First-principles data

Within WC, the (010) surface of Ag2CdSiS3Se in Cm (11.7 Å film) is found to have an ionization potential (IP) of 5.76 eV.
The (010) surface of K2CdO2 in Pbcn (9.2 Å film) was studied in r²SCAN, where its ionization potential (IP) equals 3.41 eV.
Within r²SCAN, a neutral vacancy on the Se sublattice (site 2 of 3) in a sheet of MoWSSe₃ (calculated in a cell of 36 atoms) (remark: doubtful) is found to have an ionization potential (IP) of 5.73 eV.
The (010) surface plane of YHOS in P2₁/m, No. 11 (7.7 Å thin film) was studied in LDA, where its ionization potential (IP) equals 5.17 eV.